- CoCp(CO)2 adsorbed on Co/Si-terminated CoSi(100) precovered with 14.1 Si per nm², lateral cell area: 1.56 nm²: RPBE//rev-vdW-DF2 (remark: the same calculation in rev-vdW-DF2 missed its lab check on clean surfaces; the surface itself rearranges) binding energy to the surface (negative if bound) 0.39 eV, adsorption energy relative to that on the clean surface (positive = destabilized) 1.18 eV
- SiH2Cl2 on the GaAs(100)-(2×2):As-S dimer surface, non-dissociative adsorption, θ = 0.78 nm⁻²: HSE06-D3//r2SCAN+rVV10 (remark: not checked against measurements) ΔE_ads (negative means binding) -0.69 eV
- N2H4 adsorbed on Ru(0001) precovered with 1.3 chd per nm², 1.59 nm² cell, chd: 1,3-cyclohexadiene: optB88-vdW//rev-vdW-DF2 (remark: the same calculation in rev-vdW-DF2 missed its lab check on clean surfaces; the search may have missed a lower arrangement of the layer) binding energy to the surface (negative if bound) -1.32 eV
- Al(CH3CH(CH2)CH3)2(dmap) adsorbed on Al/Cu-terminated θ-CuAl2(101), dmap: 1-dimethylamino-2-propoxide: r2SCAN+rVV10//rev-vdW-DF2 (remark: the same calculation in rev-vdW-DF2 missed its lab check) binding energy to the surface (negative if bound) -1.90 eV, reaction energy of formation from solid aluminum and the gases CH4, H2O, NH3 and H2 7.30 eV
- HI on Ir(111) with 1.9 hfac nm⁻² preadsorbed, 1.61 nm² cell, hfac: hexafluoroacetylacetonate: RPBE//rev-vdW-DF2 (remark: the same calculation in rev-vdW-DF2 missed its lab check on clean surfaces) binding energy to the surface (negative if bound) 0.04 eV
- C2H6 adsorbed on hydroxylated monoclinic HfO2(001), with 7.6 bridging OH per nm², coverage 0.95 per nm², intact: ωB97M-V//r2SCAN+rVV10 (remark: not checked against measurements) ΔE_ads (negative means binding) -0.36 eV
- GaMe3 adsorbed on bare Si(111), with adatoms and rest atoms (2×2), non-dissociative adsorption, θ = 0.65 nm⁻²: rev-vdW-DF2//r2SCAN+rVV10 (remark: the same calculation in r2SCAN+rVV10 missed its lab check; at best metastable, as a reacted form is lower in r2SCAN+rVV10) ΔE_ads (negative means binding) -0.93 eV
- H2 on fluorinated anatase TiO2(101), 5.2 terminal + 5.2 bridging F per nm², non-dissociative adsorption, θ = 0.86 nm⁻²: r2SCAN+rVV10 (remark: not checked against measurements) ΔE_ads (negative means binding) -0.06 eV
- CH3N(CH3)CH2CH2NCH2 adsorbed on the Al-terminated NiAl(100) surface: r2SCAN+rVV10//rev-vdW-DF2 (remark: the same calculation in rev-vdW-DF2 missed its lab check) binding energy to the surface (negative if bound) -3.70 eV, formation energy E_f with respect to gaseous CH4, NH3 and H2 3.28 eV
- SiH2I2 on bare hex-La2O3(0001), non-dissociative adsorption, θ = 0.83 nm⁻²: r2SCAN+rVV10 (remark: not checked against measurements; at best metastable, as a reacted form is lower in r2SCAN+rVV10) ΔE_ads (negative means binding) -1.44 eV
- CpHf(NMe2)3/Ta(110) (clean surface), non-dissociative adsorption, θ = 0.81 nm⁻²: r2SCAN+rVV10 (remark: this method missed its lab check; partly dissociated, with a bond stretched by over 18%) ΔE_ads (negative means binding) -3.87 eV
- cyclic CH(CH3)CH2CH2CH2CH2 adsorbed on the Si-terminated HfSi(210) surface (lattice parameters b < c < a): RPBE//rev-vdW-DF2 (remark: the same calculation in rev-vdW-DF2 missed its lab check) binding energy to the surface (negative if bound) 0.29 eV, formation energy ΔEf with respect to gaseous CH4 and H2 5.14 eV
- atomic F on Mo3Si(110), Si termination, precovered by 8.9 F per nm², lateral cell area: 1.35 nm²: RPBE//rev-vdW-DF2 (remark: the same calculation in rev-vdW-DF2 missed its lab check on clean surfaces; the surface itself rearranges) binding energy to the surface (negative if bound) -4.27 eV, adsorption energy relative to that on the clean surface (positive = destabilized) 0.42 eV
- SiCl4 adsorbed on an IrSi(011) slab (axes b < a < c), Si-terminated and precovered with 10.2 P per nm², lateral cell area: 1.57 nm²: r2SCAN+rVV10//rev-vdW-DF2 (remark: the same calculation in rev-vdW-DF2 missed its lab check on clean surfaces) binding energy to the surface (negative if bound) -0.38 eV, adsorption energy relative to that on the clean surface (positive = destabilized) 0.14 eV
- MgCp2 adsorbed on hydroxylated β-Ga2O3(010), with 5.8 terminal OH and 5.8 bridging OH per nm², non-dissociative adsorption, θ = 0.73 nm⁻²: r2SCAN+rVV10 (remark: not checked against measurements; partly dissociated, with a bond stretched by over 18%) ΔE_ads (negative means binding) -1.70 eV
- N2O adsorbed on the clean Ni(111) surface, non-dissociative adsorption, θ = 1.20 nm⁻²: r2SCAN+rVV10 (remark: this method missed its lab check; at best metastable, as a reacted form is lower in r2SCAN+rVV10) ΔE_ads (negative means binding) -0.91 eV
- RhF6* on Al/Rh-terminated RhAl(110) precovered with 4.0 C2H5/nm², lateral cell area: 1.01 nm²: optB88-vdW//rev-vdW-DF2 (remark: the same calculation in rev-vdW-DF2 missed its lab check on clean surfaces; the layer rearranges into a higher form than its reference, and a lower one may exist; an adsorbed state may be short-lived; it may split as it lands) binding energy to the surface (negative if bound) -7.18 eV
- SiH3Cl_ad on the Si termination of tetragonal MoSi2(112) already bearing F adatoms at an areal density of 16.9 nm⁻², lateral cell area: 1.24 nm²: rev-vdW-DF2 (remark: this method missed its lab check on clean surfaces; the surface itself rearranges; the layer has a lower arrangement that the search missed; may include a further rebuilding of the surface) binding energy to the surface (negative if bound) -0.32 eV, adsorption energy relative to that on the clean surface (positive = destabilized) 0.02 eV
- AlH3(N(CH3)3) adsorbed on Al/Co-terminated CoAl(110) precovered with 6.6 Cl per nm², lateral cell area: 0.91 nm²: r2SCAN+rVV10//rev-vdW-DF2 (remark: the same calculation in rev-vdW-DF2 missed its lab check on clean surfaces; the layer rearranges into a higher form than its reference, and a lower one may exist; the slab's lower magnetic state isn't used) binding energy to the surface (negative if bound) -3.08 eV
- ClF3 adsorbed on GaN(0001), with NH2 on three in four of the top Ga atoms and NH3 on the rest, coverage 0.95 per nm², intact: ωB97M-V//r2SCAN+rVV10 (remark: not checked against measurements; the slab has an unscreened polarization field; at best metastable, as a reacted form is lower in r2SCAN+rVV10) ΔE_ads (negative means binding) -0.41 eV
- Hf(NMe2)4 adsorbed on β-Si3N4(0001) with 6.0 Cl and 6.0 NH per nm², coverage 0.67 per nm², intact: HSE06-D3//r2SCAN+rVV10 (remark: not checked against measurements) ΔE_ads (negative means binding) -0.65 eV
- AlH(CH3)2 on Al-terminated Al3Ta(110) with 7.2 Br atoms per nm² preadsorbed, lateral cell area: 1.4 nm²: rev-vdW-DF2 (remark: this method missed its lab check on clean surfaces; the surface itself rearranges; the layer rearranges into a lower form than its reference; may include a further rebuilding of the surface) binding energy to the surface (negative if bound) -1.10 eV
- TiI4 adsorbed on Al-terminated γ-TiAl(110) precovered with 8.8 H per nm², lateral cell area: 1.37 nm²: optB88-vdW//rev-vdW-DF2 (remark: the same calculation in rev-vdW-DF2 missed its lab check on clean surfaces) binding energy to the surface (negative if bound) -2.79 eV
- ZrCl4 adsorbed on the clean Au(111) surface, non-dissociative adsorption, θ = 0.86 nm⁻²: vdW-DF2 (remark: the same calculation in r2SCAN+rVV10 missed its lab check; the real surface's reconstruction is left out) ΔE_ads (negative means binding) -0.44 eV
- H2O2 on the (101) surface of α-cristobalite SiO2 carrying 4.9 F atoms per nm², non-dissociative adsorption, θ = 0.61 nm⁻²: RPBE-D3//r2SCAN+rVV10 (remark: not checked against measurements) ΔE_ads (negative means binding) -0.26 eV
- Mo(N(CH3)2)4 adsorbed on Mo(321) precovered with 6.6 CO per nm², lateral cell area: 1.67 nm²: rev-vdW-DF2 (remark: this method missed its lab check on clean surfaces; the layer rearranges into a higher form than its reference, and a lower one may exist) binding energy to the surface (negative if bound) -2.89 eV
- O2 adsorbed on bare GaP(110), coverage 0.80 per nm², intact: rev-vdW-DF2//r2SCAN+rVV10 (remark: the same calculation in r2SCAN+rVV10 missed its lab check; at best metastable, as a reacted form is lower in r2SCAN+rVV10) ΔE_ads (negative means binding) -1.02 eV
- Si2H6 on the 2×1 Ge(100) surface, each dimer half OH- and half H-terminated, with the OH ends all on one side of the row, non-dissociative adsorption, θ = 0.78 nm⁻²: rev-vdW-DF2//r2SCAN+rVV10 (remark: not checked against measurements; at best metastable, as a reacted form is lower in r2SCAN+rVV10) ΔE_ads (negative means binding) -0.43 eV
- Sn(NMe2)4 adsorbed on a free monolayer of WS2, non-dissociative adsorption, θ = 0.72 nm⁻²: HSE06-D3//r2SCAN+rVV10 (remark: not checked against measurements) ΔE_ads (negative means binding) -1.10 eV
- C2H4 adsorbate on a clean In0.5Ga0.5As(110) substrate, non-dissociative adsorption, θ = 0.69 nm⁻²: RPBE-D3//r2SCAN+rVV10 (remark: the same calculation in r2SCAN+rVV10 missed its lab check; the alloy is an ordered stand-in) ΔE_ads (negative means binding) -0.41 eV
- O3 adsorbed on hydroxylated tetragonal SrTiO3(001), SrO-ended, with 3.3 OH that bridge two Sr and 3.3 lattice OH per nm², coverage 0.83 per nm², intact: RPBE-D3//r2SCAN+rVV10 (remark: not checked against measurements; the gap nearly closes, so it's sensitive to the cell and method; the real surface's reconstruction is left out; the surface is metastable, as it has a lower form; at best metastable, as a reacted form is lower in r2SCAN+rVV10) ΔE_ads (negative means binding) -0.65 eV
- OH adsorbed on AlN(10-10), with one NH2 on each top Al and one H on each top N, coverage 1.08 per nm², intact: r2SCAN+rVV10 (remark: not checked against measurements) ΔE_ads (negative means binding) -1.01 eV